Relaxed structures from a DFT study of interstitial H near the interface of Al2O3 on In0.5Ga0.5As(110)

They can include metastable forms and reference structures, such as a clean host or a free molecule. Learned potentials proposed many of the starting structures, and made any amorphous part.

A periodic cell (Al60As54Ga30H5In24O90, charge -1), relaxed in r2SCAN:
263
Lattice="11.849 0 0 0 12.4576 0 0.4713 -0.3127 30.4117" pbc="T T T"
As 1.805 4.354 0.146
As 7.341 8.475 0.147
Ga 9.344 2.45 0.413
As 7.566 4.306 0.417
As 1.887 0.392 0.517
Ga 3.317 6.256 0.521
Ga 8.737 6.542 0.55
As 7.934 0.1 0.609
Ga 3.341 2.534 0.607
As 1.915 8.432 0.58
Ga 8.936 10.258 0.58
Ga 2.904 10.656 0.844
H 8.858 0.32 1.789
In 0.348 4.295 2.36
As 10.394 6.294 2.44
In 6.141 0.116 2.527
In 0.163 0.209 2.542
In 6.125 8.418 2.458
As 10.481 10.491 2.522
As 4.634 2.251 2.646
As 10.477 2.319 2.641
In 6.165 4.361 2.611
In 0.134 8.376 2.565
As 4.529 10.517 2.628
As 4.505 6.38 2.668
As 1.769 0.126 4.627
As 7.723 0.132 4.635
Ga 3.144 2.211 4.649
As 1.78 4.29 4.585
Ga 9.111 6.353 4.598
As 1.767 8.403 4.625
As 7.729 8.43 4.557
Ga 9.091 10.512 4.603
Ga 9.115 2.214 4.689
As 7.748 4.289 4.674
Ga 3.155 6.345 4.699
Ga 3.111 10.501 4.672
In 0.184 0.104 6.717
In 6.122 0.102 6.713
As 4.507 2.173 6.727
In 0.186 4.245 6.675
In 6.114 4.249 6.729
As 4.522 6.33 6.742
As 10.441 6.325 6.695
In 0.172 8.409 6.705
In 6.139 8.395 6.66
As 4.524 10.47 6.692
As 10.43 10.487 6.688
As 10.438 2.174 6.769
As 1.78 0.07 8.788
As 7.694 0.081 8.81
Ga 3.135 2.157 8.81
Ga 9.07 2.15 8.829
As 1.765 4.229 8.774
As 7.703 4.221 8.815
Ga 3.131 6.306 8.785
Ga 9.076 6.296 8.784
As 1.766 8.383 8.776
As 7.716 8.375 8.758
Ga 3.145 10.45 8.752
Ga 9.064 10.467 8.761
As 4.505 6.267 10.826
In 6.109 8.332 10.838
As 4.532 10.421 10.778
As 10.402 10.437 10.834
In 0.173 0.051 10.869
In 6.089 0.066 10.894
As 4.484 2.126 10.899
As 10.415 2.127 10.902
In 0.183 4.189 10.88
In 6.1 4.192 10.897
As 10.428 6.268 10.874
In 12.015 8.363 10.864
Ga 3.2 10.399 12.843
As 1.795 -0.014 12.928
As 1.803 4.165 12.948
Ga 3.149 6.25 12.881
As 1.797 8.337 12.907
As 7.659 8.3 12.943
Ga 8.958 10.426 12.857
As 7.629 0.06 13.002
Ga 3.153 2.076 13.018
Ga 9.021 2.102 12.967
As 7.65 4.185 13.008
Ga 9.046 6.247 12.955
As 4.625 10.444 14.839
In 11.883 -0.071 14.874
As 10.296 10.334 14.877
As 10.473 2.084 14.966
In 12.058 4.136 15.025
As 4.404 6.218 14.991
As 10.477 6.231 14.994
In 6.043 8.265 15.039
In 11.999 8.385 14.959
In 6.022 4.137 15.109
As 4.477 2.042 15.16
In 6.273 0.044 15.304
Ga 2.624 6.455 16.71
Ga 3.104 10.363 16.729
As 1.637 -0.092 16.916
As 7.925 3.886 16.95
Ga 2.814 2.026 17.038
Ga 9.043 6.064 17.001
Ga 8.939 10.287 16.952
As 7.589 8.109 17.168
As 1.461 8.536 17.154
Ga 9.565 1.802 17.277
As 1.497 4.251 17.305
As 7.819 0 17.453
H 4.106 10.54 17.946
H 7.136 4.055 18.226
O 10.295 9.953 18.348
O 10.775 2.766 18.444
O 3.577 6.585 18.352
O 9.987 5.502 18.826
O 3.388 1.415 18.897
O 10.458 0.425 19.067
Al 11.344 4.38 19.058
O 5.014 4.023 19.155
Al 2.085 0.093 19.296
Al 10.966 11.295 19.28
Al 3.827 5.239 19.433
O 5.177 8.949 19.517
Al 3.842 7.806 19.597
Al 7.024 8.388 19.65
O 8.727 7.58 19.801
Al 9.704 9.041 19.773
O 0.795 11.137 19.753
O 8.03 9.809 19.855
Al 11.124 1.771 19.989
Al 4.047 2.623 20.001
O 6.275 11.541 20.073
O 1.083 1.336 20.245
O 2.788 4.031 20.214
Al 8.994 5.959 20.228
O 3.209 11.213 20.234
Al 4.882 10.548 20.258
O 5.918 2.209 20.386
Al 6.25 3.926 20.445
O 0.737 5.686 20.398
O 2.281 8.342 20.365
O 7.359 5.295 20.545
O 4.525 6.475 20.541
Al 1.882 10.088 20.618
O 11 3.566 20.705
O 11.201 8.447 20.72
O 10.069 10.709 20.831
Al 6.292 0.609 20.857
Al 0.772 7.367 20.917
Al 8.117 11.148 20.931
O 8.02 0.466 21.205
O 6.732 7.866 21.431
Al 1.669 4.577 21.468
Al 5.922 6.26 21.638
O 10.567 1.165 21.727
O 3.568 2.104 21.691
Al 1.871 1.743 21.768
O 9.85 5.884 21.821
O 5.414 4.46 21.916
Al 11.125 9.89 22.049
O 5.034 10.009 21.996
O 5.125 0.283 22.089
Al 10.272 4.16 22.21
O 1.093 9.85 22.179
Al 8.897 1.39 22.37
O 1.178 3.163 22.495
O 8.83 3.167 22.629
Al 6.518 9.201 22.593
O 7.742 10.519 22.578
O 2.616 5.401 22.702
O 0.541 7.038 22.714
O 1.372 0.442 22.84
Al 11.462 0.371 23.02
Al 4.857 1.879 23.025
Al 10.599 7.125 22.96
Al 4.684 11.383 23.09
O 5.162 6.507 23.2
O 10.311 8.839 23.227
O 6.598 2.021 23.366
Al 4.298 4.928 23.366
O 11.015 11.206 23.371
O 3.059 11.014 23.647
O 11.198 4.319 23.676
Al 1.917 9.675 23.779
O 8.9 0.451 23.911
Al 1.926 6.575 23.901
O 2.849 8.16 23.876
Al 7.582 3.28 24.038
O 4.291 3.318 24.107
O 6.12 8.619 24.197
O 6.006 11.429 24.242
O 4.144 0.757 24.349
O 11.234 1.534 24.333
Al 0.566 2.909 24.267
Al 7.78 11.492 24.269
Al 2.371 0.216 24.357
Al 4.473 7.571 24.399
O 10.053 6.581 24.532
O 6.846 4.66 24.691
Al 10.652 10.021 24.662
O 2.021 1.985 24.893
O 3.531 5.929 24.908
O 0.545 9.438 24.899
O 8.852 10.276 25.067
Al 9.729 1.384 25.231
Al 11.204 5.224 25.212
O 8.728 2.836 25.369
O 0.862 6.284 25.362
Al 5.478 0.112 25.55
Al 3.61 2.507 25.534
O 1.763 11.845 25.723
O 12.064 3.719 25.828
Al 6.497 8.335 25.894
O 7.267 0.037 26.004
Al 9.205 6.913 26.041
O 7.458 6.856 26.111
O 4.812 7.947 26.14
Al 6.728 5.174 26.33
O 4.593 11.272 26.482
O 4.857 1.59 26.551
Al 3.678 5.405 26.606
O 10.827 10.382 26.567
O 2.9 3.784 26.697
O 10.164 5.603 26.689
O 2.525 9.467 26.747
Al 0.738 9.729 26.69
Al 8.806 9.992 26.825
O 6.991 9.653 26.95
Al 2.838 11.261 26.946
O 9.9 1.319 26.974
O 5.247 5.242 27.14
Al 1.117 6.639 27.105
O 9.411 8.296 27.127
Al 8.765 2.891 27.185
Al 1.227 3.52 27.265
Al 3.688 8.358 27.442
O 7.528 4.147 27.539
O 2.827 6.765 27.457
O 12.101 8.096 27.555
Al 7.698 0.145 27.731
Al 5.608 10.507 27.75
O 0.636 5.133 27.95
O 0.981 10.999 28.018
O 8.935 11.34 27.966
O 3.072 0.192 28.112
O 0.812 2.013 28.099
Al 4.71 0.933 28.211
O 7.698 1.826 28.224
O 10.178 3.472 28.184
Al 10.731 5.108 28.276
Al 10.833 11.123 28.278
O 6.059 12.108 28.428
Al 10.878 1.795 28.505
Al 10.573 8.12 28.506
O 4.568 9.383 28.538
Al 1.294 0.251 28.697
Al 6.693 3.163 28.903
O 11.316 0.154 29.024
O 5.136 2.269 29.319
O 10.385 6.514 29.28
O 10.557 9.67 29.339
H 1.55 8.274 29.741
H 4.83 6.15 29.79

A periodic cell (Al60As54Ga30H5In24O90, charge -1), relaxed in r2SCAN:
263
Lattice="11.849 0 0 0 12.4576 0 0.4713 -0.3127 30.4117" pbc="T T T"
As 1.696 4.04 0.057
Ga 3.317 2.064 0.237
As 1.609 8.139 0.186
As 7.329 8.262 0.195
As 7.795 4.171 0.442
Ga 3.058 6.091 0.428
Ga 9.042 1.935 0.679
Ga 8.888 6.471 0.681
Ga 8.892 10.043 0.729
As 1.856 12.303 0.741
As 7.703 12.298 0.811
Ga 2.716 10.067 1.028
H 8.518 12.297 2.088
In 0.295 4.077 2.245
In 6.078 4.077 2.519
As 4.411 6.101 2.549
In 6.058 8.13 2.502
In 0.243 8.164 2.451
As 10.486 2.029 2.643
As 4.37 2.079 2.556
As 10.439 6.13 2.555
In 0.076 12.295 2.644
As 4.454 10.196 2.709
As 10.387 10.174 2.662
In 5.812 12.418 2.715
As 1.681 4.088 4.537
As 7.66 4.071 4.625
Ga 3.119 6.114 4.636
Ga 9.046 6.139 4.638
As 1.734 8.188 4.626
As 7.625 8.175 4.619
Ga 3.086 2.045 4.663
Ga 9.002 1.99 4.662
Ga 3.066 10.272 4.748
Ga 8.958 10.258 4.678
As 1.741 12.376 4.681
As 7.6 12.365 4.673
In 0.127 4.06 6.649
As 10.371 1.983 6.733
In 6.065 4.057 6.72
As 4.444 6.116 6.723
As 10.375 6.129 6.728
In 0.111 8.209 6.68
In 6.043 8.186 6.711
As 10.368 10.296 6.711
In 0.129 12.373 6.736
In 6.046 -0.066 6.784
As 4.437 2.001 6.761
As 4.473 10.289 6.762
As 1.721 -0.084 8.815
As 7.656 -0.077 8.845
Ga 3.078 2.005 8.833
Ga 9.024 1.995 8.822
As 1.693 4.063 8.772
As 7.655 4.063 8.816
Ga 3.065 6.135 8.77
Ga 9.023 6.138 8.812
As 1.707 8.22 8.765
As 7.662 8.212 8.781
Ga 3.08 10.292 8.792
Ga 9.015 10.3 8.778
As 4.459 6.132 10.811
As 4.487 10.293 10.81
As 10.365 10.303 10.841
In 6.042 -0.058 10.917
In 11.976 -0.076 10.892
As 4.438 2.001 10.917
As 10.368 1.999 10.913
In 6.057 4.06 10.901
In 11.985 4.059 10.89
As 10.384 6.138 10.896
In 6.059 8.201 10.855
In 11.978 8.227 10.861
Ga 8.919 10.33 12.846
As 1.771 -0.11 12.943
Ga 3.121 6.143 12.872
As 1.767 8.229 12.905
Ga 3.166 10.296 12.873
As 7.593 -0.037 13.02
Ga 3.124 1.983 13.028
Ga 8.988 2.007 12.993
As 1.769 4.066 12.955
As 7.611 4.085 13.021
Ga 9.002 6.143 12.964
As 7.622 8.204 12.955
As 10.279 10.272 14.843
In 11.867 -0.129 14.881
In 11.944 8.295 14.929
As 4.576 10.369 14.886
As 10.461 2.026 15.004
In 12.051 4.078 15.049
As 4.391 6.144 14.981
As 10.434 6.143 14.999
In 6.012 8.197 15.043
In 6.027 4.072 15.15
As 4.466 1.989 15.164
In 6.235 -0.024 15.314
Ga 2.624 6.449 16.687
Ga 3.007 10.296 16.738
As 1.627 -0.086 16.932
Ga 8.93 10.258 16.902
Ga 2.818 2.038 17.028
As 7.941 3.812 17.006
Ga 9.03 6.006 17.023
As 1.369 8.467 17.136
As 7.589 8.051 17.159
As 1.516 4.26 17.322
As 7.826 -0.036 17.429
Ga 9.644 1.733 17.356
H 3.964 10.388 17.991
H 7.161 3.983 18.295
O 3.595 6.644 18.324
O 10.344 9.995 18.257
O 10.835 2.841 18.479
O 3.415 1.461 18.899
O 9.991 5.543 18.863
O 10.505 0.506 18.998
O 4.984 4.077 19.143
Al 11.374 4.459 19.12
Al 11 11.351 19.177
Al 2.12 0.153 19.301
Al 3.796 5.295 19.413
O 5.188 9.028 19.549
Al 3.877 7.859 19.566
Al 7.05 8.435 19.601
Al 9.746 9.103 19.692
O 8.054 9.87 19.662
O 0.804 11.194 19.724
O 8.772 7.657 19.852
Al 11.197 1.836 19.977
Al 4.03 2.692 20.003
O 6.28 11.581 20.042
O 2.777 4.094 20.24
O 3.217 11.285 20.232
O 1.129 1.382 20.282
Al 9.01 6.028 20.257
O 2.31 8.381 20.325
Al 4.876 10.615 20.309
O 5.948 2.303 20.398
Al 6.25 4.018 20.399
O 0.721 5.714 20.396
O 7.357 5.386 20.535
O 4.533 6.515 20.521
Al 1.898 10.124 20.543
O 11.276 8.536 20.628
O 10.077 10.758 20.719
Al 8.106 11.207 20.732
Al 6.316 0.68 20.763
O 10.996 3.619 20.765
Al 0.796 7.414 20.878
O 8.053 0.533 21.093
O 6.719 7.94 21.375
Al 1.661 4.626 21.51
Al 5.946 6.324 21.608
O 10.666 1.196 21.677
O 3.563 2.162 21.686
Al 1.874 1.795 21.829
O 5.445 4.506 21.919
O 9.84 5.929 21.87
Al 11.171 9.956 21.939
O 5.227 0.419 22.061
O 1.152 9.929 22.123
O 5.021 10.17 22.059
Al 9.009 1.414 22.229
Al 10.233 4.197 22.264
O 7.79 10.491 22.364
Al 6.488 9.263 22.517
O 1.178 3.217 22.567
O 8.753 3.15 22.593
O 2.633 5.486 22.701
O 0.575 7.095 22.686
O 1.397 0.513 22.949
Al 4.836 1.986 23.017
Al 10.638 7.164 22.982
Al 11.474 0.431 23.057
O 10.39 8.888 23.135
O 5.203 6.606 23.171
Al 4.747 11.593 23.197
Al 4.317 5.041 23.35
O 11.017 11.251 23.258
O 8.926 0.449 23.711
O 11.145 4.368 23.745
Al 1.985 9.749 23.699
O 2.908 8.248 23.833
O 3.103 11.093 23.796
O 6.448 1.994 23.882
Al 1.976 6.676 23.898
Al 7.944 11.402 23.923
Al 7.59 3.31 24.094
O 4.235 3.431 24.066
O 6.156 8.75 24.149
O 6.253 11.675 24.148
O 4.174 0.779 24.216
Al 2.451 0.307 24.438
O 11.159 1.555 24.376
Al 0.517 2.935 24.352
Al 4.538 7.685 24.386
Al 10.707 10.046 24.549
O 6.949 4.789 24.613
O 10.158 6.73 24.606
O 3.596 6.066 24.896
O 0.674 9.661 24.861
O 8.847 10.274 24.93
O 2.052 2.058 24.995
Al 9.488 1.288 25.23
Al 5.857 0.59 25.327
O 8.822 2.937 25.332
Al 11.275 5.345 25.254
O 0.922 6.437 25.371
Al 3.644 2.712 25.568
O 12.152 3.858 25.876
Al 6.59 8.538 25.85
O 7.67 0.479 25.966
O 7.567 7.058 26.027
O 2.001 12.081 26.011
Al 9.315 7.072 26.134
O 4.865 8.198 26.113
Al 6.875 5.37 26.233
O 4.987 11.551 26.242
O 10.779 10.415 26.314
O 4.885 1.751 26.446
Al 3.793 5.603 26.614
O 2.989 3.992 26.714
O 10.235 5.689 26.748
Al 0.654 10.013 26.687
Al 9.011 10.158 26.753
O 10.094 1.459 26.883
O 2.449 9.729 26.891
O 7.171 9.823 26.918
O 5.401 5.52 27.027
Al 3.426 11.236 26.952
Al 9.019 3.126 27.115
Al 1.185 6.887 27.109
Al 1.342 3.749 27.326
O 9.476 8.429 27.252
O 7.809 4.424 27.435
O 2.913 6.986 27.397
Al 3.714 8.589 27.412
Al 1.577 0.4 27.576
O 12.134 8.334 27.552
Al 5.896 10.848 27.596
Al 7.905 0.443 27.721
O 0.918 2.023 27.822
O 0.747 5.362 27.946
O 9.047 11.527 27.964
O 12.27 11.552 27.986
O 3.264 0.19 28.075
O 4.545 9.931 28.206
O 6.283 -0.043 28.338
Al 4.848 1.282 28.287
Al 11.052 1.913 28.275
O 8.07 2.09 28.252
O 10.42 3.571 28.31
Al 10.868 5.277 28.353
Al 10.671 8.305 28.606
O 5.443 2.842 28.802
Al 7.004 3.461 28.784
Al 10.659 11.536 28.814
O 10.497 6.666 29.35
O 10.678 0.761 29.536
O 10.551 9.855 29.491
H 4.643 5.91 29.739
H 1.4 11.675 30.006

A periodic cell (Al60As54Ga30H5In24O90, net moment 1 μB), relaxed in r2SCAN:
263
Lattice="11.849 0 0 0 12.4576 0 0.4713 -0.3127 30.4117" pbc="T T T"
As 1.661 8.315 0.115
As 1.714 4.318 0.167
As 7.297 8.303 0.151
As 7.739 4.187 0.4
As 1.83 0.281 0.51
Ga 3.149 6.362 0.485
Ga 8.856 6.508 0.608
Ga 9.01 1.97 0.662
Ga 8.891 10.045 0.692
As 7.699 12.333 0.778
Ga 2.931 2.414 0.937
Ga 2.516 10.344 1.174
H 8.54 12.324 2.039
In 0.208 4.222 2.341
In 0.289 8.277 2.349
H 1.48 10.508 2.408
In 0.14 -0.023 2.526
In 6.15 4.285 2.535
As 10.398 6.274 2.527
In 6.081 8.285 2.476
As 10.458 2.124 2.625
As 4.444 6.257 2.61
As 10.415 10.29 2.59
In 5.864 0.018 2.695
As 4.529 2.231 2.729
As 4.464 10.333 2.655
As 1.746 0.016 4.63
As 1.684 4.188 4.572
Ga 9.054 6.245 4.63
As 1.733 8.278 4.581
As 7.651 8.295 4.594
Ga 9.001 10.371 4.626
As 7.624 0.01 4.668
Ga 3.05 2.131 4.732
Ga 9.007 2.091 4.658
As 7.682 4.179 4.653
Ga 3.114 6.228 4.666
Ga 3.094 10.362 4.681
In 0.129 8.288 6.64
In 0.135 -0.008 6.687
As 10.375 2.056 6.736
In 0.116 4.138 6.668
In 6.064 4.14 6.722
As 4.456 6.199 6.737
As 10.383 6.216 6.722
In 6.056 8.275 6.679
As 4.462 10.356 6.738
As 10.382 10.371 6.685
In 6.045 -0.014 6.757
As 4.452 2.072 6.776
As 1.707 8.267 8.745
Ga 9.02 10.344 8.746
As 1.719 -0.039 8.783
As 7.658 -0.035 8.823
Ga 3.068 2.048 8.826
Ga 9.019 2.038 8.816
As 1.696 4.112 8.779
As 7.658 4.108 8.815
Ga 3.067 6.187 8.77
Ga 9.02 6.188 8.793
As 7.661 8.261 8.764
Ga 3.082 10.336 8.765
As 4.456 6.146 10.816
In 6.054 8.216 10.829
In 11.97 8.239 10.828
As 4.479 10.306 10.791
As 10.365 10.322 10.819
In 11.973 -0.058 10.855
In 6.031 -0.046 10.876
As 4.436 2.018 10.906
As 10.363 2.014 10.921
In 6.056 4.077 10.889
In 11.975 4.081 10.88
As 10.375 6.157 10.886
Ga 3.138 10.271 12.831
Ga 8.916 10.31 12.814
As 1.765 -0.118 12.912
Ga 3.122 6.124 12.872
As 1.756 8.203 12.876
As 7.62 8.195 12.933
As 7.589 -0.052 12.987
Ga 3.106 1.984 12.999
Ga 8.969 2.003 12.99
As 1.746 4.054 12.956
As 7.611 4.082 13.02
Ga 9.007 6.138 12.956
As 10.294 10.23 14.805
In 11.963 8.244 14.913
As 4.513 10.277 14.862
In 11.887 12.285 14.862
As 10.449 1.964 15.026
As 4.402 6.111 14.982
As 10.428 6.107 15.003
In 6.027 8.154 15.021
In 6.04 4.033 15.145
In 12.045 4.047 15.063
In 6.072 -0.085 15.165
As 4.429 1.991 15.152
Ga 2.637 6.424 16.684
Ga 2.978 10.264 16.743
As 1.615 -0.105 16.926
Ga 8.963 10.061 16.856
Ga 2.795 2.029 17.033
As 7.954 3.732 17.041
As 7.922 -0.152 17.084
Ga 9.066 5.93 17.051
As 1.355 8.43 17.136
As 7.58 7.953 17.162
As 1.521 4.251 17.319
Ga 9.731 1.774 17.417
H 3.972 10.365 17.963
O 10.338 9.982 18.246
H 7.183 3.918 18.331
O 3.601 6.619 18.321
O 10.918 2.852 18.5
O 3.405 1.445 18.886
O 9.998 5.526 18.874
O 10.452 0.522 18.968
O 4.99 4.052 19.142
Al 11.41 4.481 19.177
Al 10.984 11.356 19.157
Al 2.115 0.134 19.297
Al 3.805 5.274 19.416
O 5.198 9.008 19.521
Al 3.883 7.839 19.562
Al 7.051 8.42 19.602
O 8.048 9.869 19.643
Al 9.751 9.086 19.688
O 0.787 11.189 19.71
O 8.77 7.645 19.844
O 6.272 11.609 19.944
Al 11.193 1.836 20.002
Al 4.026 2.669 19.998
O 2.779 4.074 20.238
O 3.212 11.255 20.199
O 1.115 1.364 20.268
Al 9.005 6.016 20.267
O 2.304 8.354 20.301
Al 4.889 10.608 20.265
O 5.946 2.273 20.394
Al 6.251 3.99 20.407
O 0.704 5.674 20.386
O 7.358 5.362 20.527
O 4.538 6.497 20.516
Al 1.886 10.1 20.519
O 11.273 8.514 20.608
O 10.076 10.745 20.706
Al 6.307 0.654 20.772
O 10.957 3.598 20.785
Al 8.134 11.176 20.757
Al 0.79 7.389 20.876
O 8.048 0.504 21.08
O 6.725 7.913 21.365
Al 1.669 4.599 21.52
Al 5.943 6.3 21.609
O 10.639 1.163 21.663
O 3.551 2.112 21.668
Al 1.858 1.769 21.819
O 5.451 4.48 21.921
O 9.828 5.907 21.879
Al 11.168 9.923 21.939
O 5.059 10.148 22.009
O 5.223 0.375 22.064
O 1.144 9.882 22.095
Al 8.986 1.392 22.235
Al 10.2 4.173 22.287
O 7.795 10.463 22.37
Al 6.497 9.225 22.52
O 8.718 3.125 22.611
O 1.168 3.191 22.557
O 2.643 5.457 22.695
O 0.572 7.045 22.674
O 1.363 0.478 22.909
Al 11.445 0.397 23.047
Al 4.801 1.933 23.018
Al 10.64 7.129 23.002
O 10.406 8.851 23.136
O 5.203 6.58 23.167
O 11.019 11.212 23.246
Al 4.743 11.533 23.178
Al 4.329 5.009 23.363
O 8.909 0.416 23.704
Al 1.985 9.699 23.669
O 3.103 11.044 23.703
O 11.13 4.322 23.756
O 2.903 8.197 23.817
O 6.428 1.933 23.873
Al 1.969 6.627 23.905
O 4.212 3.38 24.041
Al 7.95 11.356 23.952
Al 7.543 3.276 24.119
O 6.17 8.709 24.148
O 4.141 0.726 24.233
O 6.238 11.605 24.157
Al 2.384 0.243 24.404
O 11.124 1.525 24.358
Al 0.497 2.883 24.353
Al 4.531 7.651 24.388
O 10.141 6.68 24.611
Al 10.752 10.018 24.566
O 6.854 4.729 24.658
O 0.696 9.608 24.849
O 3.6 6.012 24.89
O 8.905 10.241 24.92
O 2.031 2 24.968
Al 9.472 1.263 25.229
Al 5.889 0.56 25.268
Al 11.25 5.284 25.272
O 8.767 2.899 25.357
O 0.913 6.35 25.368
Al 3.614 2.657 25.538
O 7.671 0.409 25.943
O 12.106 3.767 25.895
Al 6.572 8.486 25.866
O 1.833 11.883 25.862
O 7.535 6.988 26.075
Al 9.292 7.031 26.134
O 4.841 8.159 26.099
Al 6.809 5.308 26.29
O 10.844 10.509 26.32
O 4.916 11.506 26.297
O 4.976 1.77 26.383
Al 3.75 5.569 26.614
Al 0.788 10.319 26.598
O 2.968 3.927 26.7
O 10.174 5.618 26.743
Al 9.045 10.137 26.734
O 7.188 9.817 26.847
Al 3.257 11.404 26.8
O 10.042 1.431 26.892
O 2.522 9.8 27.029
O 5.335 5.42 27.097
Al 1.17 6.859 27.112
Al 8.923 3.061 27.162
O 9.507 8.42 27.199
Al 1.323 3.679 27.314
O 2.898 6.96 27.378
O 7.656 4.292 27.492
O 12.151 8.288 27.544
Al 3.74 8.572 27.481
Al 5.842 10.701 27.616
Al 7.898 0.338 27.705
O 0.723 5.291 27.939
O 3.301 0.286 28.018
O 9.059 11.475 27.968
Al 4.933 1.12 28.069
O 0.941 2.044 28.054
O 0.499 11.59 28.127
O 6.27 -0.156 28.303
Al 11.034 1.889 28.25
O 7.958 1.986 28.259
O 10.34 3.53 28.326
Al 10.835 5.231 28.339
O 4.783 9.608 28.391
Al 10.718 8.292 28.562
Al 1.631 0.438 28.659
Al 6.837 3.29 28.844
Al 10.679 11.504 28.809
O 5.322 2.468 29.074
O 10.467 6.641 29.32
O 10.658 0.748 29.528
O 10.546 9.825 29.479
H 4.744 5.974 29.801
